Calculated properties

Calculations on an O atom (of a hydroxyl; neighbours Ga at 1.87 Å (which has 4 O), In at 2.24 Å (6 O); H at 1.019 Å; 1.02 Å from the defect) at interstitial H (charge -1; as a hydroxyl; nearest metals Ga at 2.2 Å, Zn at 2.4 Å, In at 2.7 Å, Ga at 2.8 Å and Zn at 2.9 Å) in InGaZnO4 in a low-density amorphous state at 5.53 g/cm³ with HSE06 ΔSCF on r2SCAN geometries (remark: a learned potential made the glass; metals trap two of the electrons, and in HSE06 such forms are almost never as stable as charge +1; includes a lasting rearrangement of the glass; without the cell's charged background, about 0.2 eV higher per unit of positive charge) yield a core-level O 1s binding-energy shift (relative to its element's mean in the defect-free film) of 1.05 eV.